Simulation summary

a-InGaO (In:Ga = 1:2), O atom (bonded to 1 In and 2 Ga; 3.85 Å from the defect) at interstitial H (charge +1; as a hydroxyl; nearest metals Ga at 2.6 Å, Ga at 2.6 Å, Ga at 2.7 Å, Ga at 3.1 Å and In at 3.3 Å)
functional: r2SCAN
remark: such values missed their lab check; a learned potential made the glass; includes a lasting rearrangement of the glass
¹⁷O NMR quadrupolar coupling parameter C_Q: 5.90 MHz
asymmetry ηQ of the quadrupole coupling tensor: 0.26

amorphous In-Ga-Zn oxide (In:Ga:Zn = 5:1:6), O atom (neighbours In at 2.06 Å (which has 6 O), In at 2.08 Å (5 O), In at 2.14 Å (6 O); 3.62 Å from the defect) at an O vacancy (charge 0; the missing O was bonded to 4 Zn; nearest metals Zn at 1.5 Å, Zn at 1.6 Å, Zn at 1.7 Å, Zn at 2.9 Å and Zn at 3.2 Å)
functional: LAK on r2SCAN geometries
remark: such values missed their lab check; a learned potential made the glass
¹⁷O NMR quadrupolar coupling parameter C_Q: 3.76 MHz
asymmetry ηQ of the quadrupole coupling tensor: 0.53

low-density amorphous InGaZnO4 (5.53 g/cm³), O atom (bonded to 3 Ga; 3.27 Å from the defect) at interstitial H (charge +1; as a hydroxyl; nearest metals Ga at 2.3 Å, Zn at 2.4 Å, Zn at 2.5 Å, Zn at 2.5 Å and Ga at 2.9 Å)
functional: r2SCAN
remark: such values missed their lab check; a learned potential made the glass; the sign means little, as η is near 1
¹⁷O NMR quadrupolar coupling parameter C_Q: 4.75 MHz
asymmetry ηQ of the quadrupole coupling tensor: 0.92

amorphous In-Ga-Zn oxide (In:Ga:Zn = 1:4:1), O atom (bonded to 2 Ga and 2 Zn at 1.87 to 2.20 Å), defect-free, quenched sample 4
functional: LAK on r2SCAN geometries
remark: such values missed their lab check; a learned potential made the glass
¹⁷O NMR quadrupolar coupling parameter C_Q: -3.77 MHz

a-In–Ga–Zn–O with cation ratio In:Ga:Zn = 2:3:1, O atom (bonded to 1 In and 2 Ga; to 2 In and 2 Ga without the defect; 3.76 Å from the defect) at an O vacancy (charge +2; the missing O was bonded to 1 In and 2 Ga; nearest metals In at 2.0 Å, Ga at 2.3 Å, Ga at 2.5 Å, Ga at 3.5 Å and Ga at 3.7 Å)
functional: LAK on r2SCAN geometries
remark: such values missed their lab check; a learned potential made the glass; includes a lasting rearrangement of the glass
¹⁷O NMR quadrupolar coupling parameter C_Q: 4.06 MHz

a-In–Ga–Zn–O with cation ratio In:Ga:Zn = 3:2:1, O atom (bonded to 3 In and 1 Zn; 3.33 Å from the defect) at an O vacancy holding one H (charge -1; as H on metal; the missing O was bonded to 1 In, 1 Ga and 2 Zn; nearest metals Ga at 1.8 Å, Zn at 1.8 Å, In at 2.4 Å, Zn at 2.4 Å and Ga at 2.6 Å)
functional: r2SCAN
remark: such values missed their lab check; a learned potential made the glass; it may ionize in a larger cell; metals trap two of the electrons, and in HSE06 such forms are almost never as stable as charge +1
¹⁷O NMR quadrupolar coupling parameter C_Q: -2.35 MHz
asymmetry ηQ of the quadrupole coupling tensor: 0.80

amorphous In-Ga-Zn oxide (In:Ga:Zn = 1:3:6), O atom (bonded to 1 Ga and 2 Zn; 3.21 Å from the defect) at interstitial H (charge +1; as a hydroxyl; nearest metals Zn at 2.3 Å, Ga at 2.5 Å, Ga at 2.6 Å, Zn at 2.7 Å and Ga at 3.1 Å)
functional: r2SCAN
remark: such values missed their lab check; a learned potential made the glass
¹⁷O NMR quadrupolar coupling parameter C_Q: -4.57 MHz
asymmetry ηQ of the quadrupole coupling tensor: 0.89

a-In–Ga–Zn–O with cation ratio In:Ga:Zn = 1:2:1, O atom (bonded to 3 Ga; 3.13 Å from the defect) at an O vacancy (charge 0; the missing O was bonded to 1 In, 1 Ga and 1 Zn; nearest metals In at 1.3 Å, Ga at 1.7 Å, Zn at 3.2 Å, In at 3.4 Å and Zn at 3.5 Å)
functional: LAK on r2SCAN geometries
remark: such values missed their lab check; a learned potential made the glass; includes a lasting rearrangement of the glass
¹⁷O NMR quadrupolar coupling parameter C_Q: 5.08 MHz

a-In–Ga–Zn–O with cation ratio In:Ga:Zn = 2:1:3, O atom (bonded to 2 In and 1 Zn; to 3 In and 1 Zn without the defect; 3.31 Å from the defect) at an O vacancy holding one H (charge -1; as H on metal; the missing O was bonded to 2 In and 2 Zn; nearest metals Zn at 1.7 Å, In at 1.8 Å, Zn at 2.0 Å, In at 2.4 Å and In at 3.5 Å)
functional: LAK on r2SCAN geometries
remark: such values missed their lab check; a learned potential made the glass; it may ionize in a larger cell; metals trap two of the electrons, and in HSE06 such forms are almost never as stable as charge +1
¹⁷O NMR quadrupolar coupling parameter C_Q: 5.17 MHz

a-InGaO (In:Ga = 1:5), O atom (bonded to 3 Ga; 3.98 Å from the defect) at interstitial H (charge -1; as a hydroxyl; nearest metals Ga at 2.5 Å, Ga at 2.5 Å, Ga at 2.6 Å, Ga at 2.6 Å and Ga at 3.0 Å)
functional: LAK on r2SCAN geometries
remark: such values missed their lab check; a learned potential made the glass; metals trap two of the electrons, and in HSE06 such forms are almost never as stable as charge +1
¹⁷O NMR quadrupolar coupling parameter C_Q: 3.94 MHz

amorphous Ga2O3, O atom (bonded to 3 Ga at 1.85 to 1.86 Å), defect-free, quenched sample 7
functional: LAK on r2SCAN geometries
remark: such values missed their lab check; a learned potential made the glass
¹⁷O NMR quadrupolar coupling parameter C_Q: 3.39 MHz

a-GaZnO (Ga:Zn = 5:1), O atom (bonded to 2 Ga and 1 Zn; 3.02 Å from the defect) at an O vacancy (charge +2; the missing O was bonded to 3 Ga; nearest metals Ga at 1.5 Å, Ga at 2.0 Å, Ga at 2.8 Å, Ga at 3.0 Å and Ga at 3.4 Å)
functional: LAK on r2SCAN geometries
remark: such values missed their lab check; a learned potential made the glass
¹⁷O NMR quadrupolar coupling parameter C_Q: 4.69 MHz